DFT results

r2SCAN+rVV10 run on geminal-silanol-terminated α-quartz SiO₂(0001) (9.7 OH nm⁻²), etch step (*O)2SiF(OH) + HCl(g) → (*O)2SiClF + H2O(g) (HCl replacing OH), periodic slab with a lateral area of 1.44 nm² finished: length of the new Si-Cl bond in the product = 2.02 Å
ωB97M-V/C-PCM//B3LYP-D4 run on reaction of the HF₂⁻ anion with Sc(OH)F(H₂O)–OSc(OH)₂(H₂O) (model compound for Sc₂O₃) that cleaves the Sc–O linkage in water, 3 added explicit waters, c(etchant) = 1 mol/L, via initial addition of the new group to the metal (remark: this method missed its lab check; the change with temperature is unreliable; the metal has fewer neighbors than in many solids, so may react far more easily than its film; the metal may hold too few waters; ωB97M-V's barriers on metals are below measured ones; forms with a further bridge, which can be much lower, were left out) finished: log10 of the Eyring rate per bond in s⁻¹ (80 °C, 1 mol/L of etchant) = 3.4
r2SCAN+rVV10 run on InGaZnO₄ (amorphous, OH-terminated, rearranged) with Cl substituted for OH at an areal density of 5.2 nm⁻², reaction OH(surface) + HCl(g) → Cl(surface) + H2O(g), lateral cell area of 1.16 nm² (remark: not checked against measurements; a rebuilt layer, which a real surface needn't reach; one patch of a glass that a learned potential made) finished: mean reaction energy (from zero up to this coverage) = -0.52 eV, mean reaction energy (from 3.4 per nm² up to this coverage) = -0.25 eV
ωB97X-D3(BJ) run on gaseous Sc(SH)2, name: bis(sulfanyl)scandium finished: zero-point energy = 0.445 eV, lowest harmonic wavenumber = 43 cm-1, highest harmonic wavenumber = 2652 cm-1